Computed values

HSE gives a tetragonal BaAuIn3(100) slab in I4mm (t_film = 9.5 Å) (remark: doubtful: it includes the strain energy of another functional's geometry) an E_surf of 0.7 J/m^2.
GGA-PBEsol predicts that an orthorhombic Fe2HfSi2(010) slab in Pbcm (t_film = 6.9 Å) (remark: doubtful) has a mean NN distance of 2.345 Å, a distance between the top and bottom atomic planes of the slab of 6.357 Å and a shortest nearest-neighbor distance of 2.207 Å.
HISS predicts that a rhombohedral MgLa2VO6(11-20) slab in R-3 (t_film = 5.5 Å) (remark: doubtful: this k-mesh is coarse for a metal) has an electron affinity (EA) of 1.7 eV.
r²SCAN predicts that a neutral S interstitial in BaCu3S3 in Pm-3n (28-atom cell, from the pure elements) has a ΔEf of 0.9 eV.
HSE predicts that a Pb substitutional on In in hexagonal Ti4AuInC2 in P-6m2 (on 1 of 4 sublattice sites) has a substitutional energy of 0.3 eV.
HSE gives a neutral Al-on-Ga antisite (site 4 of 4) in monoclinic Ga4Al3N7 in Cm (relative to the pure elements, supercell of 28 atoms) (remark: doubtful: it includes the strain energy of another functional's geometry) a ΔEf of -1.9 eV.
r²SCAN predicts that cubic Ni2Zn3Ge in Fd-3m has a formation energy of -0.2 eV per atom.
r²SCAN gives monoclinic LaRhSi2 in C2/c a density of states within about 0.4 eV of the Fermi energy of 0.506 states/eV per atom.
r²SCAN gives a Cl substitutional on Te in monoclinic Cu2HgGeSe2Te2 in C2 (on 1 of 8 sublattice sites) a substitutional energy of -0.1 eV.
GGA-PBEsol gives a neutral vacant Ag site (site 4 of 7) in orthorhombic ordered Ag7Sn0.5Ge0.5 in Amm2 (32-atom supercell) a density of states within about 0.4 eV of the Fermi energy of 0.292 states/eV per atom.
r²SCAN predicts that tetragonal Ca4AuBi3 in P4/mmm has a density of states within about 0.4 eV of the Fermi energy of 0.276 states/eV per atom.
GGA-PBEsol gives a (110) film of RhPdZnGa (around 8 Å in thickness) a calculated band gap of 0.0 eV.
MACE-MPA-0 (machine-learned potential) predicts that a tetragonal LaRhSb2(101) slab in P4/nmm (t_film = 12.0 Å) has an E_surf of 0.6 J/m^2.
MACE-MPA-0 (machine-learned potential) gives monoclinic ScBiO3 in P2_1/c a formation energy of -2.5 eV per atom.
As measured, CdTe (phase not stated) has an ionisation energy of 5.78 eV (p-type, quoted as hole affinity). LDA predicts that a wurtzite CdTe(10-10) slab (t_film = 11.9 Å) has an E_vac − E_VBM of 5.5 eV.
Experimentally, Be2C (Fm-3m) has a Poisson's ratio of 0.1 (ceramic, 298 K, hot pressed, 92% dense, 90-96% pure). HSE predicts that cubic Be2C in Fm-3m has a Poisson's ratio (Voigt–Reuss–Hill average) of 0.080, a longitudinal wave speed cL in a polycrystal of 14.75 km s⁻¹, a speed of sound (shear waves, polycrystal) of 9.965 km s⁻¹ and a θD from elastic constants of 1721 K.
rev-vdW-DF2 predicts that the (10-10) surface of Ca2Pd6As3 in P-62m (6.3 Å film) has a density of states within about 0.2 eV of the Fermi energy of 0.703 states/eV per atom.
GGA-PBEsol predicts that hexagonal Tl3OAt in P6_3/mmc has an electron effective mass m* of 0.18 m0.
HSE predicts that a (100) film of BaGa3Al (around 11 angstroms thick, outermost aluminum swapped out for tin) (remark: doubtful) has a density of states within about 0.2 eV of the Fermi energy of 0.315 states/eV per atom.
When bulk ZrB12 (Fm-3m) is measured, the band gap is 0 eV (a metal, no gap). HSE predicts that a cubic ZrB12(001) slab in Fm-3m (t_film = 11.0 Å) has a calculated band gap of 0.0 eV.
vdW-DF-cx gives a P substitutional on Se (site 1 of 7) in trigonal ordered PtS0.25Se1.75 in P3m1 (on 1 of 21 sublattice sites) a density of states within about 0.4 eV of the Fermi energy of 0.224 states/eV per atom.
GGA-PBEsol predicts that an As substitutional on Ge in hexagonal Y5Ge3C in P6_3/mcm (on 1 of 12 sublattice sites) has a substitutional energy of -1.2 eV.
MACE-MPA-0 (machine-learned potential) predicts that a Hf substitutional on Ta (site 2 of 2) in monoclinic ordered Ta0.5Nb0.5P in C2 (on 1 of 9 sublattice sites) has a substitutional energy of -0.5 eV.
HSE predicts that a trigonal Cs3Cl2Br(10-10) slab in P-3m1 (t_film = 12.8 Å) has a calculated band gap of 4.5 eV.
r²SCAN predicts that a monoclinic Mo2Rh2Pt5(100) slab in C2/m (t_film = 12.4 Å) has an E_surf of 2.3 J/m^2.
r²SCAN gives a tetragonal BaSr2CaSb2O(100) slab in I4mm (t_film = 9.9 Å) an E_vac − E_VBM of 2.6 eV.
PBEsol+DMFT gives a neutral vacant Te site (site 2 of 4) in trigonal MoVTe4 in P-3m1 (36-atom supercell) a max. long-lived d moment (PM state) of 1.606 Bohr magnetons and a maximum equal-time d-shell moment of 2.416 Bohr magnetons.
GGA-PBEsol predicts that a hexagonal TiCu3(0001) slab in P6_3/mmc (t_film = 8.3 Å) has an E_surf of 2.0 J/m^2.
GGA-PBEsol gives a neutral Mn vacancy in Mn3Sn2S2 in R-3m (28-atom cell) (remark: doubtful: the moment doesn't fit the electron count, so bands are partly filled on this k-mesh) a total spin magnetic moment of the cell of 20.81 Bohr magnetons and a highest spin magnetic moment among all atomic sites of 1.980 Bohr magnetons.
TM gives Zr6IrSb2 in P-62m a density of states within about 0.4 eV of the Fermi energy of 0.776 states/eV per atom.
GGA-PBEsol predicts that a neutral In interstitial in cubic InCoSb in F-43m (relative to the pure elements, supercell of 24 atoms) has a ΔEf of 2.6 eV.
GGA-PBEsol predicts that a (100) film of Ru4Ni3 (roughly 8 Å in thickness, a {221} face of the cubic parent, outermost ruthenium substituted with iron) has a mean NN distance of 2.437 Å, a thickness d from the bottommost to the topmost atom of 7.510 Å and a nearest-neighbor distance between a substituted site and the rest of the film of 2.365 Å.